Ti₂CN (space group R-3m) / the RPA on formation and cohesion (on r²SCAN's orbitals) (remark: from hcp Ti) / energy of formation from the elements within the RPA -1.38 eV atom⁻¹